Computed values

gas-phase ion-pair formation e⁻ + AlMe(acac) → Al(acac)⁺ + CH3⁻ + e⁻, acac: acetylacetonato; PBE0-D3(BJ)//ωB97X-D3(BJ) (remark: not checked against measurements); thermochemical threshold energy at 0 K 8.74 eV
β-phase Si3N4 (0001) surface with areal densities of 6.0 OH/nm² and 6.0 NH/nm², band of the N-H stretch of hydrogen-bonded NH bonded to two Si (9 modes per cell), computational cell 1.5 nm² in area; DFT-PBEsol; mean length of the stretching bonds 1.038 Å
halite-type GaN with erbium replacing 16.7% of the host cations, relaxed lattice parameters and positions (zero stress), one Ga40Er8N48 SQS, no configurational averaging; HSE06 on r2SCAN+rVV10 geometries (remark: the same calculation in r2SCAN+rVV10 missed its lab check); energy relative to the wurtzite phase 692.2 meV per formula unit
the reaction Ni(PF3)4(g) + SiH2I2(g) → NiSi(s) + 4 PF3(g) + 2 HI(g); CCSD(T) with measured sublimation enthalpies and rev-vdW-DF2's formation energy of the solid; reaction enthalpy at 298 K 1.85 eV
monoclinic HfO2 (P21/c), rhodium interstitial defect, μ_tot(q = +2) = 1 μB, μ_tot(q = +1) = 0 μB; DD-r2SCAN (remark: such values missed their lab check); emission width at 0 K (electron capture at charge +2) 0.51 eV
GeSi3 (P-4m2), vanadium atom occupying a silicon lattice site, ordered alloy, Wyckoff 2g, site coordination 2 Si + 2 Ge, d_avg = 2.38 Å, optimal growth for incorporation on this site, Δμ(V) = -1.39 eV and Δμ(Si) = 0 eV vs. the pure elements; r2SCAN with HSE06 band edges (remark: the defect may not keep this charge in a larger cell; not checked against measurements); formation energy with Fermi level at valence band top (charge -2) 5.82 eV
a-InGaZnO (In:Ga:Zn = 5:1:3), In atom (bonded to 5 O; to 6 O without the defect; 2.70 Å from the defect) at interstitial H (charge -1; as a hydroxyl; nearest metals In at 2.5 Å, In at 2.6 Å, In at 2.6 Å, In at 2.7 Å and Zn at 3.4 Å); DFT-r2SCAN (remark: not checked against measurements; a learned potential made the glass; it may ionize in a larger cell; metals trap two of the electrons, and in HSE06 such forms are almost never as stable as charge +1; includes a lasting rearrangement of the glass; without the cell's charged background, about 0.2 eV higher per unit of positive charge; with the core hole its sign may differ); initial-state In 1s binding-energy shift (relative to its element's mean in the defect-free film) 0.20 eV; initial-state In 1s binding-energy shift (relative to the same atom without the defect) 0.36 eV
α-cristobalite SiO2(101) with 4.9 single silanols per nm², reaction O-HfCl3* + tBuOH → O-HfCl2(OtBu)* + HCl (co-reactant's ligand exchange; following O-H* + HfCl4 → O-HfCl3* + HCl; the grafted Hf is bonded to one O and one OH of the surface), 1.63 nm² cell; HSE06-D3(BJ)//r2SCAN+rVV10 (remark: r2SCAN+rVV10 missed its lab check on barriers); activation barrier (from the adsorbed state) 0.85 eV; transition-state energy (relative to the separated reactants) -0.27 eV; reverse barrier (from the adsorbed products) 0.04 eV; overall barrier (largest rise from any state to a later one, desorption included) 1.22 eV
the gas-phase ion-pair formation e⁻ + OsO3F → OsO3⁺ + F⁻ + e⁻; ωB97M-V//ωB97X-D3(BJ) (remark: not checked against measurements); thermochemical threshold energy at 0 K 10.61 eV
GdScO3 (perovskite), space group Pnma, unstressed, pseudo-cubic axes ordered a ≤ b ≤ c, fixed-strain monodomain response at 0 K; DFT (LDA); static permittivity along a 25.9; static permittivity along b 23.0; static permittivity along c 23.0
NiSi2 (Fm-3m), Ni_Si–V_Si defect complex; DFT-r2SCAN (remark: this method missed its lab check on diffusion in compounds; which defect holds an off-stoichiometry is unsure); effective formation energy (stoichiometric crystal at 300 °C) 2.11 eV
amorphous InGaZnO4 (cooled at 270 K/ps), O atom (bonded to 1 In and 3 Zn; to 1 In, 1 Ga and 2 Zn without the defect; 2.25 Å from the defect) at an O vacancy (charge +2; the missing O was bonded to 1 In, 1 Ga and 2 Zn; nearest metals Zn at 1.6 Å, In at 2.3 Å, Zn at 2.3 Å, Ga at 2.7 Å and In at 3.4 Å); DFT-r2SCAN (remark: such values missed their lab check; a learned potential made the glass); quadrupole coupling C_Q of ¹⁷O 2.07 MHz; field-gradient asymmetry η 0.63
Heusler LuCu2In (Fm-3m), r2SCAN structure; DFT-PBEsol; product ρλ of resistivity and mean free path (constant mean free path) 13.3 ×10⁻¹⁶ Ω m²
thermally activated ALD of Ir on the (111) face of iridium by dosing (buta-1,3-diene)(cyclopentadienyl)iridium and then H2, doses: 10 Pa for 2 s then 100 Pa for 10 s, with 5 s purges; a mean-field microkinetic model on rev-vdW-DF2 (worse than guessing on published processes) (remark: this model missed its lab check; the model has no sink for the precursor's carbon, so any that stays limits growth; self-limited growth, with solid C favoured); net Ir growth per cycle (300 °C) 0.71 atoms/nm²; net Ir growth per cycle (400 °C) 1.6 atoms/nm²
gaseous triethoxyarsine (As(OEt)3), C atom (bonded to 2 H, O and C; one of 3 alike), molecule in vacuo; PBEsol ΔSCF on r2SCAN+rVV10 geometries (remark: its lab check passed, but lacked some of these elements); core-level C 1s binding energy (from the vacuum level, calibrated to one measured line) 291.98 eV; core-level C 1s binding-energy shift (relative to C bonded to 4 H in gaseous CH4) 1.14 eV
Ta (P42/mnm), Co_{i} diffusion; RPBE on r2SCAN geometries (remark: the same calculation in r2SCAN missed its lab check); energy of the highest saddle above the substitutional guest 2.62 eV